Simulation summary

| Compound | Symmetry | System | Theory | Result |
|---|---|---|---|---|
| PtSnHfSe6 | R3, rhombohedral | two-dimensional (2D) nanosheet, 3 ML | optB88-vdW | electron affinity 5.03 eV |
| V5Ge | Cmmm, orthorhombic | (010) face, thickness t = 6.1 Å | HSEsol+SOC | density of states within about 0.2 eV of the Fermi level 1.081 states/eV per atom |
| LuPb2 | I4/mmm | - | r²SCAN+SOC | density of states within about 0.2 eV of the Fermi level 0.829 states/eV per atom; mean Fermi velocity 5.957 10⁵ m/s |
| NbVO4 | I-4m2, tetragonal | Sn_Nb, with 11.1% tin | PBEsol | density of states within about 0.4 eV of the Fermi level 0.517 states/eV per atom; spin polarisation near the Fermi level 87.75 %; net spin moment of the cell 15.96 μB; largest spin moment on one atom 1.429 μB |
| SnAg6Sb | P4/mmm, tetragonal | Cd_Sn, on 1 of 4 sublattice sites | MACE-MPA-0 (machine-learned potential) | substitution energy -0.11 eV |
| MgCd3Te4 | Amm2 | Bi substituting for Cd (site 1 of 2), 8.33% Bi | r²SCAN | net spin moment of the cell 1 μB; largest spin moment on one atom 0.360 μB |
| Bi5AuCa8 | I-4, tetragonal | - | r²SCAN+SOC | formation energy -0.99 eV per atom |
| Ni6InSn | P4/mmm | neutral Ni vacancy (next to 4 In and 8 Ni), 32-atom cell | r²SCAN | density of states within about 0.4 eV of the Fermi level 0.781 states/eV per atom; spin polarisation near the Fermi level -35.83 %; largest spin moment on one atom 0.418 μB |